Simulation summary

- FeNiSn in F-43m: MS-PBEl net magnetization 1.22 Bohr magnetons per atom
- Ru2NiAl in Fm-3m, (001) in-plane biaxial strain of +1%, no out-of-plane cell relaxation: DFT-LDA D(E) averaged from about 0.2 eV below to about 0.2 eV above E_F 1.173 states/eV per atom, mean carrier speed at the Fermi energy 2.682 10⁵ m/s